DFT results

Within rev-vdW-DF2 on r2SCAN+rVV10 geometries, one triplet O2 molecule in hydrogenated amorphous silicon carbon nitride (SiCN:H) with 21 at.% H (model composition Si46N32C26H28) (in the ring of 9 Si, 4 C and 5 N atoms forming one cell's bottleneck, centered 1.37 Å from the closest atom of the undeformed glass, with a closest contact of 1.74 Å between O and H) (remark: not checked against measurements; the glass is a bond-switching model; the search can miss sites where the gas takes an electron or reacts; for the intact gas, which may also react with the glass; another electronic state may be lower) is found to have an energy barrier for permeation from the gas phase to the highest saddle point on the most favourable path through the glass of 1.91 eV and a migration energy E_m (deepest site to the peak of the lowest-barrier path across the glass) of 1.95 eV.
Within B2GP-PLYP-D3(BJ)//ωB97X-D3(BJ), the gas-phase dissociative electron attachment e⁻ + AlCl(NMe2)2 → AlCl(NMe2) + NMe2⁻ (remark: not checked against measurements) is found to have a thermochemical threshold at 0 K of 3.43 eV.
Within transition-state theory on rev-vdW-DF2//r2SCAN+rVV10, the reaction SiCl2* → SiCl* + Cl* (decomposition of an adsorbed fragment; the group's Cl moves to a surface Ge atom that is bonded to its site) bridging neighbouring atoms of two dimers in one row (Ge and Ge) on clean Ge(001)-(2×1) apart from the reaction site (cell cross-section 2.56 nm² parallel to the surface) (remark: r2SCAN+rVV10 missed its lab check on barriers) is found to have a log10(k/s⁻¹) at 300 °C of 7.6, a log10(k/s⁻¹) at 400 °C of 8.3 and a log10(k/s⁻¹) at 500 °C of 8.9.
A defect pair of magnesium on the zinc site and a vacant zinc site (Mg_{Zn}–Va_{Zn}) in B4 zinc(II) oxide (charge -1, spin 1/2, about Cs symmetry, nucleus: Zn with 4 O at 1.93 to 2.00 Å, 2.0 Å from the atom with the most spin, mean of 2 alike) was studied in DFT-HSE06 (remark: the isotropic part lacks core polarization), where its ⁶⁷Zn Fermi contact parameter a equals -18.1 MHz and its ⁶⁷Zn dipolar hyperfine coupling T (A∥ = a_iso + 2T) equals -1.67 MHz.
Within rev-vdW-DF2//r2SCAN+rVV10, the reaction Ru(EtCp)2 → C14H17Ru* + H* (by C-H scission; Ru(EtCp)2 = bis(ethylcyclopentadienyl)ruthenium) at a full inhibitor layer of (dimethylamino)trimethylsilane (bound by SiMe3(NMe2) → SiC5H14N* + ½ H2; 1.9 per nm²) on clean (0001) facet of Ru (cell footprint 1.57 nm²) (remark: not checked against measurements; the inhibitors move aside, over an unknown barrier) is found to have a ΔE, separated reactants → adsorbed products of -0.14 eV.
Within LAK on r2SCAN geometries, an In atom (bonded to 5 O; 2.59 Å from the defect) at interstitial H (charge -1; as a hydroxyl; nearest metals Zn at 2.5 Å, In at 2.5 Å, In at 2.6 Å, Zn at 2.6 Å and In at 3.6 Å) in amorphous InGaZnO4 of low density (5.24 g/cm³) (remark: such values missed their lab check, which had only other elements; a learned potential made the glass; metals trap two of the electrons, and in HSE06 such forms are almost never as stable as charge +1; includes a lasting rearrangement of the glass) is found to have a ¹¹⁵In NQCC (C_Q) of 182 MHz.
the gas-phase dissociative electron attachment e⁻ + SiH3(NsBu2) → SiH2(NsBu2)⁻ + H was studied in ωB97M-V//ωB97X-D3(BJ) (remark: not checked against measurements), where its thermochemical threshold at 0 K equals 2.55 eV.
Lead on the strontium site (Pb_{Sr}) in cubic strontium titanium oxide was studied in DFT-HSE06 (remark: a further charge may be stable), where its only stable charge state equals 0.00 e.